Simulation summary

We ran MACE-MPA-0 (machine-learned potential) on Pt2Fe12SiGe [I4/mmm] and found that its average volume per atom is 12.4 Å³ per atom. We ran PBE on a neutral Mo interstitial in TiMoC [P3m1] (27-atom cell, from the pure elements) and found that its energy of formation is 5.67 eV. We ran PW91 on Na2Li2ScNbN4 [Pm] (remark: doubtful: it includes the strain energy of another functional's geometry) and found that its heat of formation is -0.78 eV per atom. When a sheet of Sn4S4Te3Se [P3m1] (1 layer) is calculated with PBE+D3(BJ) (remark: doubtful), the WF is 4.88 eV.